DFT results

- ScZnGaAl (Pmmm, #47), point defect Al(Sc)×, 32 atoms per supercell: r2SCAN+rVV10 DOS within ~0.4 eV of EF 0.321 states/eV per atom
- Sr3Si5 (P31m, #157), point defect Sn(Si) (8-fold site), 1-in-15 replacement: r2SCAN+D3(BJ)-ATM DOS within ~0.4 eV of EF 0.291 states/eV per atom
- Pt3Ag2 (P1, #1), point defect Li(Ag) (site 3 of 4), 1-in-12 replacement: r2SCAN DOS within ~0.4 eV of EF 0.772 states/eV per atom
- HfCoNiSi3 (R3m, #160), point defect Co(i)×, 24 atoms per supercell: r2SCAN DOS within ~0.4 eV of EF 0.324 states/eV per atom
- MgCu2SnTe4 (P-42m): v2-sregTM (remark: doubtful: the average over energy may be far from the value at the Fermi level itself, and can even change the other way) DOS within ~0.4 eV of EF 0.201 states/eV per atom
- La3YSb4 (Cmmm, #65): TM DOS within ~0.4 eV of EF 0.177 states/eV per atom
- URuAl (P-62m, #189), point defect Al(i)×, 27 atoms per supercell: TASK DOS within ~0.4 eV of EF 1.065 states/eV per atom, degree of spin polarisation around EF 43.75 %, net magnetic moment of the simulation cell (spin only) 17.13 μB, largest atomic spin magnetic moment 2.356 μB
- Au3Cu2 (R-3m, #166), point defect Ag(Au) (next to 9 Au and 3 Cu), 1-in-21 replacement: PBEsol DOS within ~0.4 eV of EF 0.309 states/eV per atom
- Hf2TiTe6 (P-3m1, #164), point defect Se(Te) (site 1 of 3), 1-in-24 replacement: BEEF-vdW DOS within ~0.4 eV of EF 0.361 states/eV per atom
- La2InGa (P4/mmm): LDA DOS within ~0.4 eV of EF 0.695 states/eV per atom
- ZrTiTe4 (P2/m, #10), point defect Sb(Zr), 1-in-4 replacement: LDA DOS within ~0.4 eV of EF 0.400 states/eV per atom
- Ba4As (I4/m, #87), point defect Eu(Ba), 1-in-20 replacement: HSE06 (remark: doubtful: the cells may differ in a second way, such as a distortion that only some of them made, so their differences needn't come from the stated change) DOS within ~0.4 eV of EF 0.752 states/eV per atom